| formula | space group | method | remark | result |
|---|---|---|---|---|
| WLuN3 | R3c | DFT (r2SCAN) | - | modulus of elasticity in shear 40 GPa; modulus of elasticity 111 GPa |
| Ti4K2O9 | C2/m | DFT (r2SCAN) | - | D_calc 3.44 g/cm^3; formation energy ΔEcp relative to the most competing phases 0 meV per atom; atomisation energy per atom 6.18 eV atom⁻¹ |
| Ru15MgY16O48 | P-1 | DFT (r2SCAN) | the magnetic order is undecided | largest local moment 0.77 μ_B; spontaneous magnetization 0.20 T; ferromagnetic stabilization energy relative to the lowest competing magnetic order 2 meV per magnetic atom |
| FeTi3As2 | P-4m2 | DFT (r2SCAN) | - | net spin moment 0.00 μB/atom |